First-principles data

Within PBEsol on r2SCAN+rVV10 geometries, a freestanding ZrO2 membrane with (100) faces and 8 cation layers, derived from the tetragonal P42/nmc polymorph (indexed on a 3.6 × 3.6 × 5.2 Å cell, with 1 H2O taken up on each face per 37 Å² cell) (remark: the same calculation in r2SCAN+rVV10 missed its lab check; it may have no barrier to the lower form; rough, as the bare film leaves this phase; only metastable) is found to have an energy change from the bare film (per H2O taken up, negative if favorable) of -1.196 eV.

a freestanding Hf0.5Zr0.5O2 membrane with (112) faces and 8 cation layers, derived from the tetragonal P42/nmc polymorph (indexed on a 3.6 × 3.6 × 5.2 Å cell, Hf and Zr in alternate planes, with 3 × (O replaced by NH) on each face per 37 Å² cell) was studied in LDA on r2SCAN+rVV10 geometries (remark: not checked against measurements; rough, as the bare film leaves this phase), where its energy change from the bare film (per O replaced by NH, taking up NH3 and giving off H2O, negative if favorable) equals 0.951 eV.

a freestanding HfO2 membrane with (100) faces and 8 cation layers, derived from the tetragonal P42/nmc polymorph (indexed on a 3.6 × 3.6 × 5.2 Å cell, with 2 H2O taken up on each face per 37 Å² cell) was studied in r2SCAN on r2SCAN+rVV10 geometries (remark: the same calculation in r2SCAN+rVV10 missed its lab check; rough, as the bare film leaves this phase), where its energy change from the bare film (per H2O taken up, negative if favorable) equals -1.389 eV.